DFT results

Within HSE06, a (101) film of W2Cr (about 12 Å thick ({310} on the underlying cubic axes), with Si for the outermost W) is found to have an average DOS within approximately ±0.2 eV of the Fermi level of 0.378 states/eV per atom.
La3Bi2Te in Immm was studied in PBEsol, where its average DOS within approximately ±0.2 eV of the Fermi level equals 0.383 states/eV per atom, its shear modulus (VRH average) equals 29.23 GPa, its VRH-averaged elastic modulus E equals 74.67 GPa, its νH equals 0.277, its vL (polycrystal) equals 3.499 km s⁻¹ and its transverse sound velocity vt of the polycrystalline aggregate equals 1.943 km s⁻¹.
Within PBEsol, tetragonal Cs2PtHgBr6(100) surface in I4/mmm (film 3.9 angstroms in thickness) is found to have an IP of 5.40 eV.
Within PBEsol, monoclinic Au7AgSn2Sb2 in C2/m is found to have a lattice constant a of 5.702 angstrom, a cell parameter along the b axis of 5.705 angstrom and a cell parameter along the c axis of 16.55 angstrom.
The (100) surface of Sc3Mo4 in I4/mmm (6.3 Å film) was studied in AM05, where its E_vac − EF equals 2.98 eV.
Within PBEsol, monoclinic Mg6ZnHgSe6Te2 in Cm is found to have an atomic volume of 27.5 Å^3/atom.
monoclinic Ba8Au2P(100) surface in C2/m (film 19.9 angstroms in thickness) was studied in HSE06, where its E_vac − EF equals 2.38 eV.
Within r2SCAN, Pt_Ni (next to 6 Au and 6 Ni) in trigonal Ni7Au2 in P-31m (1 of 21 replaced) is found to have a lattice constant a of 4.576 angstrom, a cell parameter along the c axis of 6.225 angstrom, a mean dopant–neighbour distance over the 12 closest atoms of 2.669 angstrom and a relative change in mean atomic volume of 1.938 %.
monoclinic LaRhGe(001) surface in C2/m (film 20.7 angstroms in thickness) was studied in r2SCAN+SOC (remark: doubtful: it includes the strain energy of another functional's geometry), where its γ_surf equals 0.87 J/m².
Within r2SCAN, the (11-20) surface of FeIr2 in P-3m1 (4.0 Å film) is found to have a ⟨dNN⟩ of 2.507 angstrom, a film thickness (nucleus to nucleus) of 2.508 angstrom and a closest atom–atom distance of 2.412 angstrom.
Within PET-MAD-S 1.6 (machine-learned potential), tetragonal ZrPd2Au(100) surface in I4/mmm (film 8.1 angstroms in thickness) is found to have a γ_surf of 1.82 J/m².
Within HISS, a neutral Sn vacancy (site 6 of 6) in CdSn6ZnO8 in Pm (32-atom cell) is found to have an average DOS within approximately ±0.4 eV of the Fermi level of 0.099 states/eV per atom.
Within MS-B86bl, a (100) surface slab of NbPt6Ni2 (film thickness ~11 Å, plane indexed on the ordered lattice, Au replacing the outermost Pt atoms) is found to have a computed bandgap of 0.00 eV.
Co_Pd in cubic Sc2Pd in Fd-3m (1 of 8 replaced) was studied in PBEsol, where its substitutional energy equals 1.15 eV.
Ti_Zr[0] in orthorhombic HfZr2Ti2N5 in Immm (50-site supercell) was studied in HSE06, where its average DOS within approximately ±0.4 eV of the Fermi level equals 0.337 states/eV per atom.
Within r2SCAN, Ba_La in tetragonal LaTi2Rh2 in I4/mmm (1 of 5 replaced) is found to have an average DOS within approximately ±0.4 eV of the Fermi level of 0.890 states/eV per atom.